Within HSE03, the (001) facet of InRhO₃ perovskite (5.3 Å film) is found to have an ionisation energy of 6.12 eV. A gallium dopant on an aluminum site in rhombohedral V₇Al in R3̄m (1 in 4) was studied in DFT (r2SCAN), where its substitution energy E_sub equals -0.09 eV. Within DFT (PBEsol), a sulfur dopant on a phosphorus site (3-fold site) in trigonal RhNiP in P31m (1 in 9) is found to have a substitution energy E_sub of 1.06 eV. Within HSE03, Mn3BeSe4 in P-43m (remark: not the ground state) is found to have a highest spin moment of any atom of 4.523 μ_B. An arsenic dopant on a tellurium site in a sheet of ordered HfS₁.₅Te₀.₅ (1 in 6) was studied in DFT (r2SCAN), where its substitution energy E_sub equals 1.20 eV. The (112̄0) facet of rhombohedral Sc₂SbS in R3m (7.4 Å film) was studied in r2SCAN+SOC, where its N(E) within ~0.2 eV of EF equals 0.361 states/eV per atom. A neutral silver interstitial in triclinic Ag₃AsO₄ in P1̄ (32-atom cell, from the pure elements) was studied in LAK (remark: doubtful: it includes the strain energy of another functional's geometry), where its E_form equals 1.73 eV. Within DFT (r2SCAN), the (101) surface of TlSe-type KInS2 in I4/mcm (12.6 Å film) is found to have an EA of 2.21 eV.